Simulation summary

Within DFT-PBEsol, the band of the rock of CH3 bonded to N (mixed with the antisymmetric deformation of CH3 bonded to N; the highest in wavenumber of 3 such; 2 modes per cell) at the reacting site before the step O-Hf(C5H5)(NMe2)2* → O-HfH(C5H5)(NMe2)* + MeN=CH2 (earlier: HfCp(NMe2)3 binds at O-H and loses NMe2 as HNMe2) on α-cristobalite SiO₂(101) with a single-silanol density of 4.9 nm⁻² (cell covering 1.6 square nanometres) (remark: not checked against measurements) is found to have an infrared intensity (per cell, field normal to the surface) of 39 km/mol.
Within r2SCAN+rVV10, the band of the symmetric As-Cl stretch of Cl bonded to As (one mode per cell) at the reacting site after the step AsCl3(g) → AsCl2* + Cl* (at the two atoms of one dimer (bare Si and bare Si)) on otherwise Cl-terminated Si(001)-2×1 (cell covering 2.4 square nanometres) (remark: not checked against measurements; this method's intensities are noisy on Si and Ge, and weak ones by twofold or more; the product may have lower forms) is found to have an infrared intensity (per cell, field normal to the surface) of 12 km/mol.
The band of the antisymmetric C-H stretch of CH3 bonded to N (the lower in wavenumber of 2 such; 3 modes per cell) at the reacting site after the step N-H* + Hf(NMe2)4 → N-Hf(NMe2)3* + HNMe2 on β-Si₃N₄(0001) surface terminated with 6.0 NH₂ and 6.0 NH per nm² (cell covering 1.5 square nanometres) was studied in r2SCAN+rVV10 (remark: not checked against measurements; the product may have lower forms), where its infrared intensity (per cell, field normal to the surface) equals 21 km/mol.
The band of the Hf-Cl stretch of Cl bonded to Hf (2 modes per cell) at the reacting site after the step O-H* + HfCl4 → O-HfCl3* + HCl on (001) facet of monoclinic HfO₂ hydroxylated to 7.6 bridging OH sites per nm² (cell covering 1.1 square nanometres) was studied in DFT-PBEsol (remark: not checked against measurements; the product may have lower forms; rough, from few k-points), where its infrared intensity (per cell, summed over both in-plane directions) equals 110 km/mol.
Within DFT-PBEsol, the band of the bend of OH bonded to two Al and Hf (the higher in wavenumber of 2 such; one mode per cell) at the reacting site after the step O-H* + HfI4 → O-HfI3* + HI on hydroxylated α-Al2O3(0001), with 15.3 bridging OH per nm² (1.4 nm² cell) (remark: not checked against measurements; the product may have lower forms) is found to have an infrared intensity (per cell, field normal to the surface) of 73 km/mol.